{"compound": "ZnCdNi4O8", "space_group": "F-43m", "method": "r2SCAN", "remark": "doubtful: it includes the strain energy of another functional's geometry", "energy of mixing from ZnNi2O4 and CdNi2O4 in the Fd-3m structure [meV/atom]": 13.61}